Within rev-vdW-DF2//r2SCAN+rVV10, the reaction Mo(CO)6 → Mo(CO)5* + CO at a full inhibitor layer of CF3COOH (bound by CF3COOH + OH* → C2O2F3* + H2O; 3.4 per nm²), less one molecule per cell, on a-SiO2 slab with 4.1 surface OH per nm² (1.45 nm² cell) (remark: not checked against measurements; one patch of a glass that a learned potential made; the slab has a lower form) is found to have a ΔE‡ relative to the separated reactants of 0.98 eV, a surface reaction barrier starting from the adsorbed state of 1.47 eV, a ΔETS = ETS(with inhibitor) − ETS(without inhibitor), best site on each surface of 0.45 eV, an adsorbed-product state energy with respect to the isolated reactants of 0.62 eV and an energy of the separated products relative to the separated reactants of 0.81 eV.